DFT results

r2SCAN+D3(BJ) predicts that In2Fe2STe3 [No. 156] has a net moment of 0.75 μB/atom.